Simulation summary

According to r²SCAN on r²SCAN+rVV10 geometries, a surface Si atom (bonded to 4 O, and to O of the adsorbate; 1.5 Å below the adsorbate-free surface's top heavy atom) beside intact adsorbed O3 on dehydrated a-SiO₂ surface carrying free OH groups (1.4 per nm²) alongside strained, exposed Si atoms (0.69 nm⁻² coverage) (remark: one small patch, and a learned potential made the glass; the surface is metastable, as it has a lower form) has a Bader charge on Si in the ground state of 3.23 e.

According to r2SCAN meta-GGA, a Be-on-C substitution in 4H-SiC (4H host, defect of charge -2 at the C site having 4 Si atoms 1.89 Å away) (remark: metastable, as the same atoms form a lower defect) has a q_Bader(Si) averaged over 3 atoms 1.9 Å from the defect center of 1.44 e, a Si Bader charge (one atom, 2.0 Å from the defect center) of 1.47 e, a Si Bader charge (one atom, 3.1 Å from the defect center) of 2.71 e, a q_Bader(C) averaged over 9 atoms 3.1 Å from the defect center of -2.75 e and a C Bader charge (one atom, 3.2 Å from the defect center) of -2.74 e.

At the r²SCAN on r²SCAN+rVV10 geometries level, a Si atom (in SiH3; bonded to 3 H, and to Si of the surface) of reacted Si2H6 (split into H5NSi (with NH2 from the slab, with no bond to the surface) and SiH3 (on Si)) on Si(100)-(2×1) with every dimer capped by one NH₂ and one H, the NH₂ groups aligned on one side of the row (0.85 nm⁻² coverage) (remark: other products may be lower) shows a Bader charge on Si in the ground state of 1.97 e, a Q_Bader of Si (final state, incl. core-hole charge) of 0.85 e and a number of electrons gained by the adsorbate on core-hole formation from Bader analysis, which overestimates the charge transfer of 0.88.